Computed values

InAlSe2 in C2/c, carriers: holes by HSE06 -> minimum effective mass of holes over all directions at the HSE06 level 0.21 m_e, largest eigenvalue of the HSE06 hole effective mass tensor 0.96 m_e, assured hole density-of-states effective mass (HSE06) 0.52 m_e, valence-band Nv*K* at the HSE06 level 1.4, assured valence-band Fermi surface complexity factor Nv*K* from HSE06 1.4, minimum vertical separation between the two highest valence bands near the VBM (HSE06) 0.56 eV
zinc hafnium nitride (ZnHfN2) in P3m1, trigonal, carriers: holes by HSE06 -> minimum effective mass of holes over all directions at the HSE06 level 0.45 m_e, largest eigenvalue of the HSE06 hole effective mass tensor 1.62 m_e, assured hole density-of-states effective mass (HSE06) 0.61 m_e, valence-band Nv*K* at the HSE06 level 1.1, assured valence-band Fermi surface complexity factor Nv*K* from HSE06 1.1, minimum vertical separation between the two highest valence bands near the VBM (HSE06) 0.09 eV
ScGa3N4 in Cmcm, carriers: holes by HSE06 -> minimum effective mass of holes over all directions at the HSE06 level 0.88 m_e, largest eigenvalue of the HSE06 hole effective mass tensor 2.51 m_e, assured hole density-of-states effective mass (HSE06) 1.47 m_e, valence-band Nv*K* at the HSE06 level 3.5, assured valence-band Fermi surface complexity factor Nv*K* from HSE06 1.1, minimum vertical separation between the two highest valence bands near the VBM (HSE06) 0.01 eV
ordered BeTe0.25S0.75 in Pmc21, orthorhombic, carriers: holes by HSE06 -> minimum effective mass of holes over all directions at the HSE06 level 0.39 m_e, largest eigenvalue of the HSE06 hole effective mass tensor 1.37 m_e, assured hole density-of-states effective mass (HSE06) 0.73 m_e, valence-band Nv*K* at the HSE06 level 1.0, assured valence-band Fermi surface complexity factor Nv*K* from HSE06 1.0, minimum vertical separation between the two highest valence bands near the VBM (HSE06) 0.07 eV
AgAl3AsPS2 in Pmc21, orthorhombic, carriers: holes by HSE06 -> minimum effective mass of holes over all directions at the HSE06 level 0.20 m_e, largest eigenvalue of the HSE06 hole effective mass tensor 13.55 m_e, assured hole density-of-states effective mass (HSE06) 0.97 m_e, valence-band Nv*K* at the HSE06 level 2.6, assured valence-band Fermi surface complexity factor Nv*K* from HSE06 2.6, minimum vertical separation between the two highest valence bands near the VBM (HSE06) 0.25 eV
ordered Zn2Be3Ge1.5Si3.5N10 in Pm, monoclinic, carriers: holes by HSE06 -> minimum effective mass of holes over all directions at the HSE06 level 0.49 m_e, density of states effective mass of holes calculated with the HSE06 hybrid functional 1.54 m_e, assured hole density-of-states effective mass (HSE06) 1.54 m_e, valence-band Nv*K* at the HSE06 level 1.4, assured valence-band Fermi surface complexity factor Nv*K* from HSE06 1.4, minimum vertical separation between the two highest valence bands near the VBM (HSE06) 0.08 eV
Ag2Al6AsP3S4 in Pm, carriers: holes by HSE06 -> minimum effective mass of holes over all directions at the HSE06 level 0.22 m_e, largest eigenvalue of the HSE06 hole effective mass tensor 5.82 m_e, assured hole density-of-states effective mass (HSE06) 0.96 m_e, valence-band Nv*K* at the HSE06 level 2.3, assured valence-band Fermi surface complexity factor Nv*K* from HSE06 2.3, minimum vertical separation between the two highest valence bands near the VBM (HSE06) 0.15 eV